DFT results

Compound, Case, Method, Remark, Result
"IrCl3 + SiH4 → Ir(SiH3)Cl2 + HCl (silylation, gas phase)", -, transition-state theory with Eckart tunneling on r2SCAN-D4//ωB97X-D3(BJ), "not checked against measurements; in ωB97M-V at 300 °C it's limited by collisions, so only an upper bound; overstated, as the saddle lies below the reactants; strong spin-orbit coupling is left out", log10 of the high-pressure-limit rate constant (cm³ molecule⁻¹ s⁻¹) at 100 °C -9.4; log10 of the high-pressure-limit rate constant (cm³ molecule⁻¹ s⁻¹) at 200 °C -9.3; log10 of the high-pressure-limit rate constant (cm³ molecule⁻¹ s⁻¹) at 300 °C -9.3; log10 of the high-pressure-limit rate constant (cm³ molecule⁻¹ s⁻¹) at 400 °C -9.3
(0001)-oriented β-Si3N4 with 6.0 NH2 and 6.0 NH surface species per nm², "band of the rock of NH2 bonded to Si (the 3rd highest in wavenumber of 3 such; one mode per cell) at the reacting site after the step N-H* + Hf(NMe2)4 → N-Hf(NMe2)3* + HNMe2, slab model with a cell area of 1.5 nm²", rev-vdW-DF2, "such values missed their lab check in r2SCAN+rVV10; the product may have lower forms; less sure, as it couples to atoms that were held", harmonic wavenumber 792 cm-1